DFT results

compound; symmetry; functional; remark; spin magnetic moment μS on the erbium atom [μB]; expt.
Er; P63/mmc; SCAN; 4f moments left out; 0.21; ordered moment 9 μB (hcp, for Er, neutron diffraction)